* Y8P3Se4S (space group R-3m, No. 166): DFT (LDA) N(E) within ~0.4 eV of EF 0.351 states/eV per atom